DFT-LDA gives ZrMoSi$_{4}$ [P2] a DOS within ~0.4 eV of E$_{F}$ of 0.301 states/eV per atom.
DFT (PBE) gives Cr$_{2}$Ni$_{3}$Zn [P4/mmm] a DOS within ~0.4 eV of E$_{F}$ of 1.007 states/eV per atom.